Computed values

Compound	Symmetry	Theory	Result
SrBa2Si3O9	Cmc2_1, #36	DFT-r2SCAN	ΔE_f -3.21 eV atom⁻¹
diantimony pentoxide	C2/c, #15	r2SCAN+rVV10	G-modulus 91 GPa; Young modulus 229 GPa